Relaxed structures from a DFT study of IrH(CO)4 adsorbed on Ir(111) precovered with 7.8 O per nm²

They can include metastable forms and reference structures, such as a clean host or a free molecule. Learned potentials proposed many of the starting structures, and made any amorphous part.

A slab (C4HIr97O12), relaxed in rev-vdW-DF2 with the first 64 atoms held:
114
Lattice="10.9144 0 0 -5.4572 9.4522 0 0 0 32.5" pbc="T T F"
Ir 1.364 0.788 6
Ir 4.093 0.788 6
Ir 6.822 0.788 6
Ir 9.55 0.788 6
Ir 0 3.151 6
Ir 2.729 3.151 6
Ir 5.457 3.151 6
Ir 8.186 3.151 6
Ir -1.364 5.514 6
Ir 1.364 5.514 6
Ir 4.093 5.514 6
Ir 6.822 5.514 6
Ir -2.729 7.877 6
Ir 0 7.877 6
Ir 2.729 7.877 6
Ir 5.457 7.877 6
Ir 0 0 8.228
Ir 2.729 0 8.228
Ir 5.457 0 8.228
Ir 8.186 0 8.228
Ir -1.364 2.363 8.228
Ir 1.364 2.363 8.228
Ir 4.093 2.363 8.228
Ir 6.822 2.363 8.228
Ir -2.729 4.726 8.228
Ir 0 4.726 8.228
Ir 2.729 4.726 8.228
Ir 5.457 4.726 8.228
Ir -4.093 7.089 8.228
Ir -1.364 7.089 8.228
Ir 1.364 7.089 8.228
Ir 4.093 7.089 8.228
Ir 0 1.575 10.456
Ir 2.729 1.575 10.456
Ir 5.457 1.575 10.456
Ir 8.186 1.575 10.456
Ir -1.364 3.938 10.456
Ir 1.364 3.938 10.456
Ir 4.093 3.938 10.456
Ir 6.822 3.938 10.456
Ir -2.729 6.301 10.456
Ir 0 6.301 10.456
Ir 2.729 6.301 10.456
Ir 5.457 6.301 10.456
Ir -4.093 8.665 10.456
Ir -1.364 8.665 10.456
Ir 1.364 8.665 10.456
Ir 4.093 8.665 10.456
Ir 1.364 0.788 12.684
Ir 4.093 0.788 12.684
Ir 6.822 0.788 12.684
Ir 9.55 0.788 12.684
Ir 0 3.151 12.684
Ir 2.729 3.151 12.684
Ir 5.457 3.151 12.684
Ir 8.186 3.151 12.684
Ir -1.364 5.514 12.684
Ir 1.364 5.514 12.684
Ir 4.093 5.514 12.684
Ir 6.822 5.514 12.684
Ir -2.729 7.877 12.684
Ir 0 7.877 12.684
Ir 2.729 7.877 12.684
Ir 5.457 7.877 12.684
Ir 0.009 0.002 14.908
Ir 5.454 0.018 14.909
Ir -1.363 2.36 14.913
Ir 1.384 2.375 14.932
Ir 4.093 2.382 14.896
Ir 6.834 2.355 14.934
Ir 0 4.726 14.892
Ir 2.74 4.713 14.895
Ir 5.46 4.726 14.851
Ir 8.175 4.717 14.916
Ir -1.357 7.088 14.94
Ir 1.376 7.071 14.915
Ir 4.093 7.079 14.919
Ir 6.816 7.082 14.925
Ir -2.724 9.447 14.893
Ir 2.726 9.443 14.909
Ir -0.032 1.563 17.069
Ir 5.482 1.582 17.145
Ir -1.368 3.872 17.096
Ir 2.761 6.33 17.146
Ir -4.156 8.703 17.129
Ir 1.396 8.677 17.08
Ir 4.091 8.666 17.107
Ir 2.656 1.592 17.223
Ir 1.351 3.837 17.241
Ir 4.093 3.944 17.166
Ir 6.831 3.886 17.173
Ir -2.732 6.285 17.201
Ir 0.03 6.251 17.206
Ir 5.429 6.342 17.169
Ir -1.38 8.697 17.205
Ir 8.173 1.558 17.267
O 4.105 0.815 18.444
O 1.414 5.496 18.441
O 6.797 5.498 18.419
O -2.833 7.935 18.444
O 0.107 7.93 18.435
O 5.479 3.12 18.46
O -1.358 5.37 18.455
O 4.086 5.577 18.474
C 2.15 2.784 18.785
H 3.963 8.5 18.815
C 7.954 1.399 19.25
Ir 9.927 0.696 19.416
O 2.309 2.842 19.948
O 7.189 1.578 20.123
C -0.548 2.284 20.352
O -0.404 3.242 20.964
C 4.409 9.144 21.024
O 4.431 8.528 21.994

A slab (C4HIr97O12), relaxed in rev-vdW-DF2 with the first 64 atoms held:
114
Lattice="10.9144 0 0 -5.4572 9.4522 0 0 0 32.5" pbc="T T F"
Ir 1.364 0.788 6
Ir 4.093 0.788 6
Ir 6.822 0.788 6
Ir 9.55 0.788 6
Ir 0 3.151 6
Ir 2.729 3.151 6
Ir 5.457 3.151 6
Ir 8.186 3.151 6
Ir -1.364 5.514 6
Ir 1.364 5.514 6
Ir 4.093 5.514 6
Ir 6.822 5.514 6
Ir -2.729 7.877 6
Ir 0 7.877 6
Ir 2.729 7.877 6
Ir 5.457 7.877 6
Ir 0 0 8.228
Ir 2.729 0 8.228
Ir 5.457 0 8.228
Ir 8.186 0 8.228
Ir -1.364 2.363 8.228
Ir 1.364 2.363 8.228
Ir 4.093 2.363 8.228
Ir 6.822 2.363 8.228
Ir -2.729 4.726 8.228
Ir 0 4.726 8.228
Ir 2.729 4.726 8.228
Ir 5.457 4.726 8.228
Ir -4.093 7.089 8.228
Ir -1.364 7.089 8.228
Ir 1.364 7.089 8.228
Ir 4.093 7.089 8.228
Ir 0 1.575 10.456
Ir 2.729 1.575 10.456
Ir 5.457 1.575 10.456
Ir 8.186 1.575 10.456
Ir -1.364 3.938 10.456
Ir 1.364 3.938 10.456
Ir 4.093 3.938 10.456
Ir 6.822 3.938 10.456
Ir -2.729 6.301 10.456
Ir 0 6.301 10.456
Ir 2.729 6.301 10.456
Ir 5.457 6.301 10.456
Ir -4.093 8.665 10.456
Ir -1.364 8.665 10.456
Ir 1.364 8.665 10.456
Ir 4.093 8.665 10.456
Ir 1.364 0.788 12.684
Ir 4.093 0.788 12.684
Ir 6.822 0.788 12.684
Ir 9.55 0.788 12.684
Ir 0 3.151 12.684
Ir 2.729 3.151 12.684
Ir 5.457 3.151 12.684
Ir 8.186 3.151 12.684
Ir -1.364 5.514 12.684
Ir 1.364 5.514 12.684
Ir 4.093 5.514 12.684
Ir 6.822 5.514 12.684
Ir -2.729 7.877 12.684
Ir 0 7.877 12.684
Ir 2.729 7.877 12.684
Ir 5.457 7.877 12.684
Ir 2.741 0.015 14.914
Ir 5.46 0.015 14.908
Ir 1.356 2.342 14.907
Ir 9.555 2.344 14.947
Ir 4.095 2.381 14.863
Ir 6.838 2.36 14.925
Ir 0.013 4.717 14.911
Ir 2.738 4.722 14.886
Ir 5.448 4.718 14.885
Ir 8.181 4.709 14.923
Ir -1.374 7.091 14.905
Ir 1.373 7.067 14.897
Ir 4.114 7.099 14.902
Ir 6.819 7.068 14.915
Ir 2.737 9.448 14.918
Ir -5.451 9.45 14.929
Ir 2.708 1.604 17.111
Ir 5.472 1.598 17.104
Ir -1.329 3.892 17.081
Ir 1.34 3.911 17.088
Ir 2.741 6.344 17.089
Ir 1.391 8.624 17.051
Ir -4.103 8.653 17.086
Ir 4.098 8.677 17.136
Ir 6.852 3.896 17.155
Ir 0.136 6.218 17.188
Ir -2.681 6.293 17.227
Ir 5.423 6.366 17.164
Ir -1.341 8.629 17.222
Ir 0.06 1.553 17.334
Ir 8.134 1.551 17.341
Ir 4.071 3.999 17.252
O 4.111 0.816 18.392
O 5.503 3.135 18.448
O 6.811 5.491 18.412
O 2.617 3.189 18.459
O -1.255 5.399 18.467
O 4.019 5.673 18.493
O 0.146 7.842 18.462
O -2.805 7.921 18.469
H 4.05 8.459 18.84
C 7.489 1.248 19.163
C 0.695 1.269 19.163
Ir 9.55 0.679 19.59
O 1.512 1.282 20.005
O 6.666 1.253 19.999
C 9.539 2.215 20.706
C 4.137 8.977 21.08
O -1.384 3.129 21.395
O 4.159 8.256 21.974

A slab (C4HIr97O12), relaxed in rev-vdW-DF2 with the first 64 atoms held:
114
Lattice="10.9144 0 0 -5.4572 9.4522 0 0 0 32.5" pbc="T T F"
Ir 1.364 0.788 6
Ir 4.093 0.788 6
Ir 6.822 0.788 6
Ir 9.55 0.788 6
Ir 0 3.151 6
Ir 2.729 3.151 6
Ir 5.457 3.151 6
Ir 8.186 3.151 6
Ir -1.364 5.514 6
Ir 1.364 5.514 6
Ir 4.093 5.514 6
Ir 6.822 5.514 6
Ir -2.729 7.877 6
Ir 0 7.877 6
Ir 2.729 7.877 6
Ir 5.457 7.877 6
Ir 0 0 8.228
Ir 2.729 0 8.228
Ir 5.457 0 8.228
Ir 8.186 0 8.228
Ir -1.364 2.363 8.228
Ir 1.364 2.363 8.228
Ir 4.093 2.363 8.228
Ir 6.822 2.363 8.228
Ir -2.729 4.726 8.228
Ir 0 4.726 8.228
Ir 2.729 4.726 8.228
Ir 5.457 4.726 8.228
Ir -4.093 7.089 8.228
Ir -1.364 7.089 8.228
Ir 1.364 7.089 8.228
Ir 4.093 7.089 8.228
Ir 0 1.575 10.456
Ir 2.729 1.575 10.456
Ir 5.457 1.575 10.456
Ir 8.186 1.575 10.456
Ir -1.364 3.938 10.456
Ir 1.364 3.938 10.456
Ir 4.093 3.938 10.456
Ir 6.822 3.938 10.456
Ir -2.729 6.301 10.456
Ir 0 6.301 10.456
Ir 2.729 6.301 10.456
Ir 5.457 6.301 10.456
Ir -4.093 8.665 10.456
Ir -1.364 8.665 10.456
Ir 1.364 8.665 10.456
Ir 4.093 8.665 10.456
Ir 1.364 0.788 12.684
Ir 4.093 0.788 12.684
Ir 6.822 0.788 12.684
Ir 9.55 0.788 12.684
Ir 0 3.151 12.684
Ir 2.729 3.151 12.684
Ir 5.457 3.151 12.684
Ir 8.186 3.151 12.684
Ir -1.364 5.514 12.684
Ir 1.364 5.514 12.684
Ir 4.093 5.514 12.684
Ir 6.822 5.514 12.684
Ir -2.729 7.877 12.684
Ir 0 7.877 12.684
Ir 2.729 7.877 12.684
Ir 5.457 7.877 12.684
Ir 0.01 4.74 14.845
Ir 0.003 0.011 14.921
Ir 1.378 2.341 14.907
Ir 4.092 2.348 14.94
Ir -1.361 2.395 14.864
Ir 6.819 2.36 14.912
Ir -2.713 4.734 14.896
Ir 2.718 4.715 14.907
Ir 5.451 4.717 14.892
Ir -1.386 7.109 14.934
Ir 1.362 7.069 14.897
Ir 4.11 7.09 14.908
Ir 6.822 7.074 14.92
Ir -2.731 9.445 14.95
Ir -0.01 9.445 14.944
Ir 2.735 9.45 14.877
Ir 8.223 1.639 17.042
Ir 1.392 8.639 17.045
Ir 0.019 1.617 17.105
Ir 1.385 3.928 17.097
Ir 4.069 3.898 17.073
Ir 6.869 3.875 17.082
Ir 0.035 6.316 17.104
Ir -4.178 8.714 17.127
Ir -1.343 3.952 17.176
Ir -2.696 6.241 17.194
Ir 2.621 6.204 17.193
Ir 4.069 8.613 17.243
Ir 2.699 1.58 17.322
Ir 5.593 1.631 17.302
Ir 5.434 6.237 17.273
Ir -1.206 8.737 17.278
O -2.752 7.929 18.316
O 9.496 0.857 18.402
O 0.059 3.195 18.439
O 6.827 5.325 18.471
O 3.998 5.377 18.487
O -1.237 5.555 18.467
O 2.611 7.849 18.463
O 5.477 7.901 18.51
H -0.555 8.699 18.831
C 2.107 1.394 19.141
C 6.276 1.586 19.171
Ir 4.332 0.897 19.581
O 7.147 1.852 19.916
O 1.368 1.385 20.047
C 4.194 2.396 20.729
C -1.285 9.158 21.039
O 4.128 3.298 21.431
O -1.358 8.407 21.906

A slab (C4HIr97O12), relaxed in rev-vdW-DF2 with the first 64 atoms held:
114
Lattice="10.9144 0 0 -5.4572 9.4522 0 0 0 32.5" pbc="T T F"
Ir 1.364 0.788 6
Ir 4.093 0.788 6
Ir 6.822 0.788 6
Ir 9.55 0.788 6
Ir 0 3.151 6
Ir 2.729 3.151 6
Ir 5.457 3.151 6
Ir 8.186 3.151 6
Ir -1.364 5.514 6
Ir 1.364 5.514 6
Ir 4.093 5.514 6
Ir 6.822 5.514 6
Ir -2.729 7.877 6
Ir 0 7.877 6
Ir 2.729 7.877 6
Ir 5.457 7.877 6
Ir 0 0 8.228
Ir 2.729 0 8.228
Ir 5.457 0 8.228
Ir 8.186 0 8.228
Ir -1.364 2.363 8.228
Ir 1.364 2.363 8.228
Ir 4.093 2.363 8.228
Ir 6.822 2.363 8.228
Ir -2.729 4.726 8.228
Ir 0 4.726 8.228
Ir 2.729 4.726 8.228
Ir 5.457 4.726 8.228
Ir -4.093 7.089 8.228
Ir -1.364 7.089 8.228
Ir 1.364 7.089 8.228
Ir 4.093 7.089 8.228
Ir 0 1.575 10.456
Ir 2.729 1.575 10.456
Ir 5.457 1.575 10.456
Ir 8.186 1.575 10.456
Ir -1.364 3.938 10.456
Ir 1.364 3.938 10.456
Ir 4.093 3.938 10.456
Ir 6.822 3.938 10.456
Ir -2.729 6.301 10.456
Ir 0 6.301 10.456
Ir 2.729 6.301 10.456
Ir 5.457 6.301 10.456
Ir -4.093 8.665 10.456
Ir -1.364 8.665 10.456
Ir 1.364 8.665 10.456
Ir 4.093 8.665 10.456
Ir 1.364 0.788 12.684
Ir 4.093 0.788 12.684
Ir 6.822 0.788 12.684
Ir 9.55 0.788 12.684
Ir 0 3.151 12.684
Ir 2.729 3.151 12.684
Ir 5.457 3.151 12.684
Ir 8.186 3.151 12.684
Ir -1.364 5.514 12.684
Ir 1.364 5.514 12.684
Ir 4.093 5.514 12.684
Ir 6.822 5.514 12.684
Ir -2.729 7.877 12.684
Ir 0 7.877 12.684
Ir 2.729 7.877 12.684
Ir 5.457 7.877 12.684
Ir 8.176 0.006 14.842
Ir 0.008 0.001 14.902
Ir 2.74 0.013 14.893
Ir -1.357 2.393 14.872
Ir 1.385 2.36 14.946
Ir 4.096 2.354 14.941
Ir 6.83 2.364 14.918
Ir -2.71 4.736 14.899
Ir 0.009 4.736 14.852
Ir 2.725 4.713 14.911
Ir 5.454 4.701 14.857
Ir 1.361 7.081 14.911
Ir 4.1 7.085 14.931
Ir 6.822 7.074 14.916
Ir -0.01 9.45 14.945
Ir -1.366 7.114 14.975
Ir 0.012 1.527 17.102
Ir 8.234 1.608 17.052
Ir 4.123 3.878 17.101
Ir 6.858 3.887 17.095
Ir -4.133 8.676 17.087
Ir 1.4 8.695 17.087
Ir -1.373 3.932 17.166
Ir 1.405 3.91 17.177
Ir -2.73 6.273 17.185
Ir 0.036 6.34 17.186
Ir 2.757 6.291 17.202
Ir 5.47 6.288 17.182
Ir 4.151 8.66 17.175
Ir 2.687 1.575 17.328
Ir 5.612 1.628 17.295
Ir -1.227 8.732 17.305
O 9.533 0.805 18.43
O 0.002 3.102 18.398
O 6.801 5.402 18.447
O -1.334 5.521 18.446
O -2.808 7.933 18.384
O 2.729 7.954 18.432
O 4.138 5.412 18.456
O 1.391 5.499 18.455
H -0.666 8.807 18.906
C 2.09 1.289 19.162
C 6.264 1.603 19.189
Ir 4.28 1.033 19.573
O 7.151 1.854 19.92
O 1.286 1.241 20.013
C 4.086 2.631 20.58
C -1.205 9.408 21.128
O 3.981 3.58 21.212
O -1.21 8.731 22.057

A slab (C4HIr97O12), relaxed in rev-vdW-DF2 with the first 64 atoms held:
114
Lattice="10.9144 0 0 -5.4572 9.4522 0 0 0 32.5" pbc="T T F"
Ir 1.364 0.788 6
Ir 4.093 0.788 6
Ir 6.822 0.788 6
Ir 9.55 0.788 6
Ir 0 3.151 6
Ir 2.729 3.151 6
Ir 5.457 3.151 6
Ir 8.186 3.151 6
Ir -1.364 5.514 6
Ir 1.364 5.514 6
Ir 4.093 5.514 6
Ir 6.822 5.514 6
Ir -2.729 7.877 6
Ir 0 7.877 6
Ir 2.729 7.877 6
Ir 5.457 7.877 6
Ir 0 0 8.228
Ir 2.729 0 8.228
Ir 5.457 0 8.228
Ir 8.186 0 8.228
Ir -1.364 2.363 8.228
Ir 1.364 2.363 8.228
Ir 4.093 2.363 8.228
Ir 6.822 2.363 8.228
Ir -2.729 4.726 8.228
Ir 0 4.726 8.228
Ir 2.729 4.726 8.228
Ir 5.457 4.726 8.228
Ir -4.093 7.089 8.228
Ir -1.364 7.089 8.228
Ir 1.364 7.089 8.228
Ir 4.093 7.089 8.228
Ir 0 1.575 10.456
Ir 2.729 1.575 10.456
Ir 5.457 1.575 10.456
Ir 8.186 1.575 10.456
Ir -1.364 3.938 10.456
Ir 1.364 3.938 10.456
Ir 4.093 3.938 10.456
Ir 6.822 3.938 10.456
Ir -2.729 6.301 10.456
Ir 0 6.301 10.456
Ir 2.729 6.301 10.456
Ir 5.457 6.301 10.456
Ir -4.093 8.665 10.456
Ir -1.364 8.665 10.456
Ir 1.364 8.665 10.456
Ir 4.093 8.665 10.456
Ir 1.364 0.788 12.684
Ir 4.093 0.788 12.684
Ir 6.822 0.788 12.684
Ir 9.55 0.788 12.684
Ir 0 3.151 12.684
Ir 2.729 3.151 12.684
Ir 5.457 3.151 12.684
Ir 8.186 3.151 12.684
Ir -1.364 5.514 12.684
Ir 1.364 5.514 12.684
Ir 4.093 5.514 12.684
Ir 6.822 5.514 12.684
Ir -2.729 7.877 12.684
Ir 0 7.877 12.684
Ir 2.729 7.877 12.684
Ir 5.457 7.877 12.684
Ir 2.73 0.002 14.863
Ir 5.437 0.009 14.924
Ir 8.187 0.017 14.889
Ir -1.345 2.366 14.901
Ir 1.383 2.379 14.916
Ir 4.079 2.373 14.931
Ir 6.806 2.352 14.891
Ir -0.019 4.719 14.904
Ir 2.746 4.713 14.894
Ir 5.476 4.719 14.893
Ir 8.173 4.733 14.923
Ir -4.092 7.091 14.925
Ir -1.344 7.099 14.924
Ir 1.366 7.069 14.911
Ir 4.078 7.084 14.903
Ir -5.442 9.438 14.887
Ir 8.217 1.518 17.106
Ir 0.005 1.565 17.074
Ir -1.314 3.834 17.144
Ir 1.374 3.929 17.12
Ir 5.452 6.345 17.106
Ir 1.403 8.695 17.062
Ir 4.059 8.695 17.073
Ir 5.5 1.538 17.17
Ir 2.7 1.644 17.217
Ir 4.071 3.945 17.185
Ir 6.859 3.961 17.171
Ir -2.829 6.301 17.155
Ir 0.072 6.355 17.17
Ir 2.74 6.366 17.182
Ir -4.164 8.649 17.201
Ir -1.328 8.651 17.194
O -1.368 5.503 18.334
O 5.489 3.146 18.433
O 1.267 0.801 18.471
O 4.109 0.79 18.455
O 8.238 3.032 18.459
O 1.387 5.472 18.463
O 4.149 5.603 18.458
O -2.745 7.859 18.456
O 1.322 8.242 20.13
O -0.07 2.639 20.514
C 2.32 8.678 20.512
O 5.963 7.332 20.616
C -0.591 1.641 20.742
C 5.193 8.146 20.846
Ir 9.315 0.077 21.291
H 8.197 1.231 21.584
C 3.918 9.338 23.215
O 3.907 9.25 24.36

A slab (Ir96O8), relaxed in rev-vdW-DF2 with the first 64 atoms held:
104
Lattice="10.9144 0 0 -5.4572 9.4522 0 0 0 32.5" pbc="T T F"
Ir 1.364 0.788 6
Ir 4.093 0.788 6
Ir 6.822 0.788 6
Ir 9.55 0.788 6
Ir 0 3.151 6
Ir 2.729 3.151 6
Ir 5.457 3.151 6
Ir 8.186 3.151 6
Ir -1.364 5.514 6
Ir 1.364 5.514 6
Ir 4.093 5.514 6
Ir 6.822 5.514 6
Ir -2.729 7.877 6
Ir 0 7.877 6
Ir 2.729 7.877 6
Ir 5.457 7.877 6
Ir 0 0 8.228
Ir 2.729 0 8.228
Ir 5.457 0 8.228
Ir 8.186 0 8.228
Ir -1.364 2.363 8.228
Ir 1.364 2.363 8.228
Ir 4.093 2.363 8.228
Ir 6.822 2.363 8.228
Ir -2.729 4.726 8.228
Ir 0 4.726 8.228
Ir 2.729 4.726 8.228
Ir 5.457 4.726 8.228
Ir -4.093 7.089 8.228
Ir -1.364 7.089 8.228
Ir 1.364 7.089 8.228
Ir 4.093 7.089 8.228
Ir 0 1.575 10.456
Ir 2.729 1.575 10.456
Ir 5.457 1.575 10.456
Ir 8.186 1.575 10.456
Ir -1.364 3.938 10.456
Ir 1.364 3.938 10.456
Ir 4.093 3.938 10.456
Ir 6.822 3.938 10.456
Ir -2.729 6.301 10.456
Ir 0 6.301 10.456
Ir 2.729 6.301 10.456
Ir 5.457 6.301 10.456
Ir -4.093 8.665 10.456
Ir -1.364 8.665 10.456
Ir 1.364 8.665 10.456
Ir 4.093 8.665 10.456
Ir 1.364 0.788 12.684
Ir 4.093 0.788 12.684
Ir 6.822 0.788 12.684
Ir 9.55 0.788 12.684
Ir 0 3.151 12.684
Ir 2.729 3.151 12.684
Ir 5.457 3.151 12.684
Ir 8.186 3.151 12.684
Ir -1.364 5.514 12.684
Ir 1.364 5.514 12.684
Ir 4.093 5.514 12.684
Ir 6.822 5.514 12.684
Ir -2.729 7.877 12.684
Ir 0 7.877 12.684
Ir 2.729 7.877 12.684
Ir 5.457 7.877 12.684
Ir 2.732 -0.001 14.862
Ir 8.182 0.001 14.864
Ir -1.366 2.379 14.902
Ir 1.357 2.364 14.916
Ir 4.099 2.381 14.893
Ir 6.847 2.372 14.905
Ir -2.714 4.731 14.933
Ir 0.003 4.726 14.864
Ir 2.722 4.724 14.915
Ir 5.466 4.718 14.86
Ir -1.362 7.077 14.923
Ir 1.366 7.077 14.928
Ir 4.098 7.089 14.935
Ir 6.821 7.07 14.93
Ir 0 9.43 14.899
Ir -5.456 9.45 14.925
Ir 2.786 1.594 17.058
Ir 5.477 1.566 17.057
Ir 8.142 1.599 17.139
Ir 4.119 3.849 17.126
Ir 6.827 3.832 17.144
Ir -4.061 8.713 17.108
Ir -1.313 8.745 17.132
Ir 1.301 8.716 17.135
Ir 0.067 1.518 17.176
Ir -1.376 3.896 17.2
Ir 1.408 3.865 17.195
Ir -2.716 6.32 17.22
Ir 0.003 6.341 17.194
Ir 2.747 6.29 17.195
Ir 5.477 6.294 17.18
Ir 4.158 8.671 17.175
O 9.504 0.817 18.427
O 4.133 5.393 18.434
O 6.801 5.39 18.426
O 1.378 5.481 18.422
O -2.698 8.034 18.445
O 2.686 7.967 18.397
O 0.032 3.076 18.453
O -1.343 5.514 18.46
